Within DFT (PBEsol), Ni3PtAg5 (Imm2) (spins ferromagnetic) is found to have a total magnetic moment per atom of 0.13 μ_B/atom.

Within DFT (PBEsol), AuF₆Ru (P3̄1c, No. 163) is found to have a total magnetic moment per atom of 0.38 μ_B/atom.

Cr₂NiO₆Sc (R3, No. 146) was studied in DFT (r2SCAN), where its total magnetic moment per atom equals 0.30 μ_B/atom.

Within DFT (PBEsol), CdCeCu₂ (P6₃/mmc, No. 194) is found to have a total magnetic moment per atom of 0.03 μ_B/atom.

Ag₂Al₃Co (P3m1, No. 156) was studied in PBEsol+SOC, where its total magnetic moment per atom equals 0.15 μ_B/atom.

Al₃Cd₂CrO₈ (R3̄m, No. 166) was studied in PBEsol0, where its total magnetic moment per atom equals 0.21 μ_B/atom.

Within hybrid DFT (HSE06), FeLaSe₃ (Pnma, No. 62) (antiferromagnetic order between adjacent (001) planes) is found to have a total magnetic moment per atom of 0.00 μ_B/atom.

Within DFT (r2SCAN), Fe₆Ge₄Si₂Ti (P6/mmm, No. 191) (uniaxial [11̄00] strain of -1.5%) is found to have a total magnetic moment per atom of 0.00 μ_B/atom.

Within DFT-LDA, SrMg2NiF8 (P2/m) (spins up-up-down) is found to have a total magnetic moment per atom of 0.06 μ_B/atom.

Within DFT (PBEsol), SrNiMnGe2 (I-4m2) (-1% biaxial strain in the (110) plane) is found to have a total magnetic moment per atom of 0.54 μ_B/atom.

Ba₂CrNbO₆ (Fm3̄m, No. 225) (uniaxial [111] strain of +0.8%) was studied in hybrid DFT (HSE06) (remark: not the ground state), where its total magnetic moment per atom equals 0.30 μ_B/atom.

Within LAK, Mn12Si5 (R32) is found to have a total magnetic moment per atom of 2.30 μ_B/atom.

Au₂Cr (Pnma, No. 62) (at 6 gigapascals) was studied in hybrid DFT (HSE06), where its total magnetic moment per atom equals 0.00 μ_B/atom.

MnS6F2 (C2/m) (-3.6% biaxial strain in the (010) plane, other dimensions held) was studied in OFR2, where its total magnetic moment per atom equals 0.56 μ_B/atom.

CrPd₂ (Fmmm, No. 69) was studied in rSCAN, where its total magnetic moment per atom equals 0.00 μ_B/atom.

MnO₂Pt (R3̄m, No. 166) (lattice fixed to that of PtCoO₂) was studied in DFT (PBEsol), where its total magnetic moment per atom equals 0.50 μ_B/atom.

Within DFT-LDA, BaFeO₆SrY (F4̄3m, No. 216) is found to have a total magnetic moment per atom of 0.30 μ_B/atom.

FeGa2Al6 (P-62m) (spins up-up-down) was studied in DFT (r2SCAN), where its total magnetic moment per atom equals 0.02 μ_B/atom.

Within DFT (PBEsol), GaO₃Ru (R3̄, No. 148) is found to have a total magnetic moment per atom of 0.20 μ_B/atom.

Within DFT (r2SCAN), Ce₂MoO₆ (I4̄2m, No. 121) is found to have a total magnetic moment per atom of 0.22 μ_B/atom.

eriochalcite (Cl₂CuH₄O₂) (at 7.5 gigapascals) was studied in r²SCAN+rVV10, where its total magnetic moment per atom equals 0.11 μ_B/atom.

Within DFT (r2SCAN), CuF₆Ru (P3̄1c, No. 163) (lattice fixed to that of RuAgF₆) is found to have a total magnetic moment per atom of 0.38 μ_B/atom.

Within r²SCAN+rVV10, Cr₄GaIn (P4/nmm, No. 129) (remark: doubtful) is found to have a total magnetic moment per atom of 0.02 μ_B/atom.

Within r²SCAN+rVV10, Co₃InSn₂ (P4mm, No. 99) is found to have a total magnetic moment per atom of 0.71 μ_B/atom.

Al₃GaMn (Imma, No. 74) (+1.5% biaxial strain parallel to (001)) was studied in DFT (PBEsol), where its total magnetic moment per atom equals 0.12 μ_B/atom.

AsNpS (P4/nmm, No. 129) (under biaxial strain of +1.5% in the (001) plane, other dimensions fixed) was studied in DFT (r2SCAN), where its total magnetic moment per atom equals 1.27 μ_B/atom.

AuEu (Cmcm, No. 63) (-1.6% biaxial strain parallel to (001)) was studied in DFT (r2SCAN), where its total magnetic moment per atom equals 3.65 μ_B/atom.

CoCu₃Fe₂ (Pm, No. 6) (at 4 gigapascals) was studied in DFT (PBEsol), where its total magnetic moment per atom equals 1.07 μ_B/atom.

Within DFT (r2SCAN), Al₂U (Fd3̄m, No. 227) is found to have a total magnetic moment per atom of 0.99 μ_B/atom.

CoCuNdP₂ (I4̄m2, No. 119) was studied in hybrid DFT (HSE06), where its total magnetic moment per atom equals 0.60 μ_B/atom.

Within DFT-LDA, Mn2CoSi (F-43m) (on the lattice of Mn2CoZn) is found to have a total magnetic moment per atom of 0.75 μ_B/atom.

Within hybrid DFT (HSE06), GaGdO₃ (Cmcm, No. 63) is found to have a total magnetic moment per atom of 1.40 μ_B/atom.